TaNbCo4 (P-3m1) / DFT-HSE06 (remark: doubtful) / cell volume per atom 13.5 Å^3/atom
SmS2 (P21/c) / DFT-PBEsol / average distance from the Sm site to its 9 nearest neighbors 2.907 angstrom
Rh8Co (I4/mmm) / PET-OMat-S (machine-learned potential) / C44 168.0 GPa / ν_VRH 0.250 / aggregate compressional wave velocity VP 5.837 km/s / shear sound speed (polycrystalline) 3.369 km/s / Debye temperature (elastic) 464.8 K
Fe3Co3Ni (Fmm2, #42) / DFT-r2SCAN / calculated electronic band gap 0.00 eV
Ge2H12Al2N2 (P2_1/c, #14) / rVV10 / calculated electronic band gap 3.31 eV
C8H8O2Te2 (P-1) / r²SCAN+D3(BJ) / lattice constant a 3.872 angstrom / lattice constant b 5.852 angstrom / length of lattice vector c 10.39 angstrom / ρ_calc 2.817 g/cm³ / avg. NN distance rNN 1.243 angstrom / minimum first-shell distance around O 1.242 angstrom
C7H9NO2S (P1, #1), under 2 GPa pressure / HSE06+D3 / distance from N to its farthest first-shell neighbor 1.019 angstrom / ΔV/V -10.68 %
Fe4C2AsSe (P-6m2, #187) / MACE-MPA-0 (machine-learned potential) / lowest optical-branch frequency at the BZ center (negative for an imaginary mode) 12.01 cm^-1
KYFeCl6 (P312, #149) / DFT (LDA) / total magnetic moment per atom 0.44 Bohr magnetons per atom
Ca3Sc2HfO9 (P-3m1, #164) / DFT-r2SCAN / density of states within about 0.4 eV of the Fermi energy 0.706 states/eV per atom
FeIr3 (Pm-3m), +0.8% uniaxial strain along [001] / BEEF-vdW / cell volume per atom 14.1 Å^3/atom
Sc3Hf3MnTeSe (P-6, #174), ↑↓↑↓ spin stacking of (10-10) planes / DFT-PBEsol / ρ_calc 8.744 g/cm³ / avg. NN distance rNN 2.711 angstrom
Cu2CdSnTe4 (I-42m, #121) / DFT-HSE06 / calculated min. direct gap 0.673 eV
BaTl2Se2O8 (R-3m) / HSE06+BSE / Eb (lowest direct exciton) 1.350 eV / n(589 nm) with excitonic effects 2.006
Sr2PtH4 (I4/mmm, #139) / DFT-PBEsol / Debye temperature (elastic) 280.3 K
ScSeCl (Pmmn, #59), in the ScSCl lattice / B1WC / calculated min. direct gap 2.128 eV